DFT results

Compound & Symmetry & Theory & Remark & Result \\
\hline
rhombohedral Sc$_2$YAlO$_6$ & R3 & MACE-MPA-0 (machine-learned potential) & - & formation energy -3.5 eV per atom \\
Ba2SnZrO6 & P4/mmm & GGA-PBE & doubtful & hole mass (harmonic mean over directions) 1.152 m_e \\